Computed values

Calculations on ZrCo4B4 in P42/n with r²SCAN yield a mass density of 7.41 g/cm^3, an energy above the convex hull of competing phases of 31 meV atom⁻¹, an atomization energy per atom of 5.94 eV/atom and a DOS(E_F) of 0.22 per eV per atom. Calculations on Ti₆C₂O in P4₂/mnm, #136 with r²SCAN yield a ΔE_f of -1.18 eV/atom. With r²SCAN, we obtain for Al₄Ti₈CN₃ in P3̄m1, #164 an average volume per atom of 13.3 Å^3/atom. Calculations on clinopyroxene MgGeO3 in C2/c with Boltzmann equation in r2SCAN yield a fraction of the phonon thermal conductivity carried by interband tunneling at 300 K (r2SCAN BTE) of 3.92 %, a lattice thermal conductivity anisotropy ratio κ_max/κ_min at 300 K (BTE, r2SCAN) of 1.83, a lowest directional κ_L at 300 K (r2SCAN) of 9.90 W m-1 K-1, an average relative linewidth ⟨Γ/ω⟩ at 300 K from the r2SCAN phonon Boltzmann equation of 1.12 % and an average lattice thermal conductivity at 300 K from the Boltzmann transport equation with r2SCAN of 12.72 W m-1 K-1.